DFT results

With DFT (r2SCAN), we obtain for CaZn4S4Se (R3m) (remark: without LO-TO splitting) a highest phonon wavenumber at q = 0 (without LO–TO splitting) of 376 cm^-1.

Calculations on trigonal Mg2Ga2Se5 (#164) with DFT (LDA) yield a hole conductivity effective mass (directional harmonic mean) of 0.357 mₑ.

With DFT-PBEsol, we obtain for rhombohedral Ti2AuC (#166) a θ_D from the mean sound velocity of 371.6 K.

Calculations on monoclinic Ba2CaMgZn2Se6 (#12) with DFT-PBEsol yield a bulk modulus of 34 GPa.

Calculations on tetragonal VPd2Cu (#123) with DFT (r2SCAN) yield a V/N of 14 Å³/atom.

With PBE0, we obtain for orthorhombic Y2ScInN4 (#65) a calculated band gap of 2.6 eV.

With DFT-PBEsol, we obtain for rhombohedral MgZn4SSe4 (#160) (remark: without LO-TO splitting) a highest phonon wavenumber at q = 0 (without LO–TO splitting) of 334 cm^-1.

With DFT (r2SCAN), we obtain for K2HgSiSe4 (I-42m) a unit-cell parameter a of 8.028 Å, a length of lattice vector c of 6.858 Å, a D_calc of 4.679 g/cm³, an average distance from each atom to its closest neighbor of 2.612 Å, a minimum distance from K to its nearest neighbors of 3.330 Å and a first-shell K bond distance (max.) of 4.014 Å.

With PBEsol+D3(BJ), we obtain for rhombohedral Mg2CdZn2Se5 (#160) ((0001) biaxial strain, ε = +1.5%) a strain energy per atom of 3.163 meV atom⁻¹ and a mean in-plane normal stress in the tension-positive convention of 1.361 GPa.

Calculations on cubic TiIn6 (#225) with DFT (r2SCAN) yield a density of states within about 0.2 eV of the Fermi energy of 0.609 states/eV per atom.

Calculations on hexagonal Ga2Sb (#194) (uniaxial [0001] strain of +2.4%) with SCAN (remark: doubtful) yield a strain energy per atom of 2.007 meV atom⁻¹.

With SCAN, we obtain for cubic LiLuC (#216) (in the unit cell of LiScC) a calculated band gap of 1.0 eV.

Calculations on orthorhombic HfTi2O (#65) with DFT-PBEsol yield a polycrystalline transverse sound velocity of 3.437 km/s and a θ_D from the mean sound velocity of 469.6 K.

With DFT-PBEsol, we obtain for AuGaSeTe (Cc) a V/N of 27 Å³/atom.

With DFT (LDA), we obtain for Rb2InAlS4 (P2/m) a conduction-band effective mass of 0.34 mₑ.

Calculations on Lu2Si2O7 (C2/m) (-3% biaxial strain in the (100) plane) with DFT (r2SCAN) yield a static k value of 9.